Task: estimate the r²SCAN result for the point defect S_{i} in alpha-quartz O2Si in P3_221, No. 154 (in the lowest-energy configuration along its migration path) (remark: a rival form or path lies close; not checked against measurements).
Answer: lowest of the three principal elastic dipole components, charge -2, Fermi level pinned to the VBM (positive = lattice dilation) 4.3 eV, middle eigenvalue of the elastic dipole tensor, charge state -2, EF at the valence band maximum (positive for lattice expansion) 7.9 eV and largest elastic dipole eigenvalue at charge -2, Fermi energy at the valence-band maximum (positive if the lattice expands) 12.1 eV